Simulation summary

At the DFT-HSE06 level, In2AlP3 (P3m1) shows a calculated band gap of 1.92 eV. At the WC level, the (11-20) face of SnSiGe2 (R3m) (8.2 Å thick hydrogen-passivated film) shows an IP of 4.49 eV. According to SevenNet-0 (machine-learned potential), the (100) face of Rh3Co2Al5 (C2/m) (6.0 Å thick film) has a surface energy of 2.38 J/m2. At the PBE+D3(BJ) level, SnCuO2 (P4mm) shows a DOS at the Fermi level of 0.410 states/eV per atom and an average Fermi velocity of 3.383 10⁵ m/s.